DFT results

compound	system	functional	remark	result
elementary step CH3OH* ⟶ CH2OH* + H* on a Ru(0001) surface precovered with hexafluoroacetylacetonate at 1.3 nm⁻²	1.59 nm² cell, hfac: hexafluoroacetylacetonate	harmonic transition-state theory on optB88-vdW//rev-vdW-DF2	the same calculation in rev-vdW-DF2 missed its lab check on clean surfaces' barriers	log10 of the forward rate constant in s⁻¹ (200 °C) 4.2; log10 of the forward rate constant in s⁻¹ (300 °C) 5.6; log10 of the forward rate constant in s⁻¹ (400 °C) 6.5; log10 of the backward rate constant in s⁻¹ (300 °C, per site at unit coverages) 4.9
reaction Ir(CH2CHCHCH2)(Cp)* → Ir(Cp)* + CH2CHCHCH2* on Ir(211) precovered with 5.5 H per nm²	in-plane cell area 1.82 nm²	harmonic transition-state theory on optB88-vdW//rev-vdW-DF2	the same calculation in rev-vdW-DF2 missed its lab check on clean surfaces' barriers; may be too fast, as any rise to the separated fragments isn't counted	log10 of the forward rate constant in s⁻¹ (200 °C) 11.2; log10 of the forward rate constant in s⁻¹ (300 °C) 11.6; log10 of the forward rate constant in s⁻¹ (400 °C) 11.8; log10 of the reaction probability per collision from the gas (300 °C, if the layer doesn't block it) 0.0
Rh(hfac)(CO)2* → Rh(CF3C(O)CC(CF3)O)(CO)2* + H* step on a rhodium(111) surface precovered with 5.7 CO per nm²	1.57 nm² cell, hfac: hexafluoroacetylacetonate	harmonic transition-state theory on rev-vdW-DF2	this method missed its lab check on clean surfaces' barriers; the barrier may be too high, as the path starts above the reactants' lowest state; may be too fast, as any rise to the separated fragments isn't counted	log10 of the forward rate constant in s⁻¹ (200 °C) 0.5; log10 of the forward rate constant in s⁻¹ (300 °C) 2.9; log10 of the forward rate constant in s⁻¹ (400 °C) 4.5; log10 of the reaction probability per collision from the gas (300 °C, if the layer doesn't block it) 0.0
H abstraction from HCHO* to give HCO* and H* on Mo(110) bearing 1.7 PhEt per nm²	1.75 nm² cell, PhEt: ethylbenzene	harmonic transition-state theory on RPBE//rev-vdW-DF2	the search may have missed a lower arrangement of the layer	log10 of the forward rate constant in s⁻¹ (200 °C) 9.1; log10 of the forward rate constant in s⁻¹ (300 °C) 9.9; log10 of the forward rate constant in s⁻¹ (400 °C) 10.4; log10 of the backward rate constant in s⁻¹ (300 °C, per site at unit coverages) 4.8
the reaction CH2C(C)CH* → CH2CC* + CH* on Al/Cu-terminated η2-CuAl(001) (axes b < c < a)	-	harmonic transition-state theory on optB88-vdW//rev-vdW-DF2	the same calculation in rev-vdW-DF2 missed its lab check on barriers	log10 of the forward rate constant in s⁻¹ (200 °C) -1.6; log10 of the forward rate constant in s⁻¹ (300 °C) 1.0; log10 of the forward rate constant in s⁻¹ (400 °C) 2.8; log10 of the backward rate constant in s⁻¹ (300 °C, per site at unit coverages) -0.9